Computed values

crystal & symmetry & system & theory & remark & result \\
\hline
GaF3 & R-3c & (01-12) surface, against: GaAs & band alignment (HSE06, as a correction to r2SCAN+rVV10) & about 1.1 eV more on a face of like energy & E$_{CBM}$ − E$_{CBM}$(GaAs) for the most stable facet in HSE06 -2.11 eV; HSE06 limiting barrier height for carriers from GaAs -2.11 eV \\
Dy$_{3}$CdO$_{2}$B$_{2}$H$_{8}$Br$_{4}$F & P3, No. 143 & (0001) surface plane, against: GaAs & band alignment (HSE06, as a correction to r2SCAN+rVV10) & about 0.3 eV more on a face of like energy; 4f levels left out & E$_{CBM}$ − E$_{CBM}$(GaAs) for the most stable facet in HSE06 0.19 eV; HSE06 limiting barrier height for carriers from GaAs 0.19 eV \\
CsPrTe2 & R-3m & (10-14) surface, against: GaAs & band alignment (HSE06, as a correction to r2SCAN+rVV10) & 4f levels left out & E$_{CBM}$ − E$_{CBM}$(GaAs) for the most stable facet in HSE06 1.00 eV; HSE06 valence band offset (hole barrier) from GaAs at the most stable surface -0.54 eV; HSE06 limiting barrier height for carriers from GaAs -0.54 eV \\
cesium thallium molybdenum oxide CsTl$_{3}$Mo$_{2}$O$_{8}$ & P-3m1, No. 164 & (0001) surface plane, against: GaAs & band alignment (HSE06, as a correction to r2SCAN+rVV10) & the crystal distorts in a learned potential & E$_{CBM}$ − E$_{CBM}$(GaAs) for the most stable facet in HSE06 1.88 eV; HSE06 valence band offset (hole barrier) from GaAs at the most stable surface 0.73 eV; HSE06 limiting barrier height for carriers from GaAs 0.73 eV \\
strontium copper oxide SrCu$_{2}$O$_{2}$ & I4$_{1}$/amd, No. 141 & (100) surface plane, against: GaAs & band alignment (HSE06, as a correction to r2SCAN+rVV10) & - & E$_{CBM}$ − E$_{CBM}$(GaAs) for the most stable facet in HSE06 2.54 eV; HSE06 valence band offset (hole barrier) from GaAs at the most stable surface -0.85 eV; HSE06 limiting barrier height for carriers from GaAs -0.85 eV \\